{"formula": "L12 Pt3Mn", "sg": "Pm-3m", "xc": "DFT (LDA)", "remark": "doubtful", "average vF [10⁵ m/s]": 3.617}